First-principles data

Task: estimate the SOGGA result for the (010) facet of AgCuAl (P2₁/m) (11.0 Å thick film) (remark: doubtful: it includes the strain energy of another functional's geometry).
Answer: surface energy 1.27 J/m²

Task: estimate the DFT (r2SCAN) result for S_O (next to 1 Mg and 3 Mo) in MgMo₂O₅ (Cmcm) (site fraction 1/30) (remark: doubtful: the cells may differ in a second way, such as a distortion that only some of them made, so their differences needn't come from the stated change).
Answer: substitution energy 2.13 eV

Q: What does PET-OMAD-S (machine-learned potential) give for K2PtTeSe (C2/m)?
A: The bulk modulus is 26 GPa.

Q: What does r2SCAN+rVV10 give for neutral S_Te (site 5 of 7) in W₄STe₇ (Pm) (24-atom supercell, referenced to the pure elements)?
A: The formation energy is -1.24 eV.